DFT results

We ran WC on tetragonal ordered MgHf₀.₅Zr₁.₅In₃ (I4mm) (under an applied pressure of 4.5 GPa) and found that its calculated E_gap is 0.00 eV.

We ran PET-OMAD-S (machine-learned potential) on tetragonal GaAl₂N₃ (P4/nmm) (under an applied pressure of 20 GPa) and found that its average volume per atom is 8.1 A^3/atom.

We ran DFT-PBEsol on monoclinic MgCu₂SiSe₃Te (Cm) (remark: without LO-TO splitting) and found that its maximum zone-center phonon frequency (no LO-TO splitting) is 390 cm-1.

We ran PBEsol+DMFT on tetragonal ZrTaRu₂ (P4/mmm) and found that its maximum PM-phase persistent d-shell moment is 0.114 μ_B, its highest instantaneous on-site magnetic moment of the d electrons is 1.490 μ_B and its QP mass enhancement is 1.116.